First-principles data

Calculations on a Zn atom (bonded to 4 O; 3.30 Å from the defect) at interstitial H (charge -1; as H on metal; nearest metals Zn at 1.6 Å, Zn at 1.9 Å, Zn at 2.1 Å, Zn at 3.0 Å and Zn at 3.1 Å) in indium zinc oxide (amorphous, 1 In per 5 Zn) with r2SCAN (remark: not checked against measurements; a learned potential made the glass; usually not the lowest form at this charge; without the cell's charged background, about 0.2 eV higher per unit of positive charge; with the core hole its sign may differ) yield an initial-state Zn 1s binding-energy shift (relative to its element's mean in the defect-free film) of -0.38 eV and an initial-state Zn 1s binding-energy shift (relative to the same atom without the defect) of -0.29 eV.

With r2SCAN, we obtain for a Zn atom (bonded to 5 O; 3.29 Å from the defect) at an O vacancy holding one H (charge +1; as H on metal; the missing O was bonded to 2 In and 2 Zn; nearest metals Zn at 1.9 Å, Zn at 2.0 Å, In at 2.2 Å, In at 2.4 Å and Ga at 3.3 Å) in amorphous In-Ga-Zn oxide (In:Ga:Zn = 5:1:3) (remark: not checked against measurements; a learned potential made the glass; without the cell's charged background, about 0.2 eV higher per unit of positive charge; with the core hole its sign may differ) an initial-state Zn 1s binding-energy shift (relative to its element's mean in the defect-free film) of -0.12 eV and an initial-state Zn 1s binding-energy shift (relative to the same atom without the defect) of -0.05 eV.